Simulation summary

With WC, we obtain for B5N2Sb3 (Cm) a mean density of states in a window of roughly ±0.2 eV centred on EF of 0.096 states/eV per atom.
Calculations on zirconium chromium arsenide (Zr6CrAs2) (P-62m) (P = 10 GPa) with MS-PBEl yield a volume of 18.2 Å^3/atom.